{"formula": "trigonal HfMoCN", "sg": "P3m1, No. 156", "xc": "MACE-MPA-0 (machine-learned potential)", "shear modulus (Hill average) [GPa]": 112.1, "Young's modulus (Hill average) [GPa]": 292.5, "elastic constant C11 [GPa]": 398.1, "elastic constant C12 [GPa]": 149.9, "elastic constant C13 [GPa]": 158.1, "elastic constant C33 [GPa]": 531.6}
{"formula": "tetragonal AgCuSc2S4", "sg": "I-4, No. 82", "xc": "MACE-MPA-0 (machine-learned potential)", "shear modulus (Hill average) [GPa]": 10.22, "Young's modulus (Hill average) [GPa]": 28.97, "elastic constant C11 [GPa]": 64.14, "elastic constant C12 [GPa]": 52.58, "elastic constant C13 [GPa]": 57.16, "elastic constant C33 [GPa]": 73.55}
{"formula": "trigonal GaAl2P3", "sg": "P3m1, No. 156", "xc": "SevenNet-0 (machine-learned potential)", "shear modulus (Hill average) [GPa]": 29.62, "Young's modulus (Hill average) [GPa]": 79.09, "elastic constant C11 [GPa]": 124.6, "elastic constant C12 [GPa]": 60.76, "elastic constant C13 [GPa]": 54.95, "elastic constant C33 [GPa]": 128.9}
{"formula": "Ta2TiMoC2", "sg": "P3m1", "xc": "PET-OMAD-S (machine-learned potential)", "shear modulus (Hill average) [GPa]": 87.40, "Young's modulus (Hill average) [GPa]": 231.1, "elastic constant C11 [GPa]": 412.8, "elastic constant C12 [GPa]": 108.1, "elastic constant C13 [GPa]": 131.2, "elastic constant C33 [GPa]": 379.7}
{"formula": "zinc-blende CdSe", "xc": "Stillinger-Weber (force field)", "shear modulus (Hill average) [GPa]": 31.25, "Young's modulus (Hill average) [GPa]": 78.49, "elastic constant C11 [GPa]": 87.51, "elastic constant C12 [GPa]": 36.53, "elastic constant C44 [GPa]": 35.82, "Poisson's ratio (Hill average)": 0.256, "observed": "CdSe (F-43m): Young's modulus = 53 GPa (film, on GaSb (211)B substrate, nanoindentation); CdSe (P63mc): shear modulus = 15.3 GPa, Poisson's ratio = 0.37"}
{"formula": "Zr2V", "sg": "P-6m2", "xc": "SevenNet-0 (machine-learned potential)", "shear modulus (Hill average) [GPa]": 20.09, "Young's modulus (Hill average) [GPa]": 56.45, "elastic constant C11 [GPa]": 124.0, "elastic constant C12 [GPa]": 89.20, "elastic constant C13 [GPa]": 77.13, "elastic constant C33 [GPa]": 156.1}
{"formula": "tetragonal YSi2NbO8", "sg": "I-4m2, No. 119", "xc": "MACE-MPA-0+D3(BJ) (machine-learned potential)", "shear modulus (Hill average) [GPa]": 78.87, "Young's modulus (Hill average) [GPa]": 208.6, "elastic constant C11 [GPa]": 349.0, "elastic constant C12 [GPa]": 66.73, "elastic constant C13 [GPa]": 129.0, "elastic constant C33 [GPa]": 442.0}
{"formula": "tetragonal Fe4CoNi3", "sg": "P4mm, No. 99", "xc": "MEAM (force field)", "shear modulus (Hill average) [GPa]": 58.98, "Young's modulus (Hill average) [GPa]": 159.7, "elastic constant C11 [GPa]": 318.2, "elastic constant C12 [GPa]": 84.26, "elastic constant C13 [GPa]": 146.1, "elastic constant C33 [GPa]": 244.2}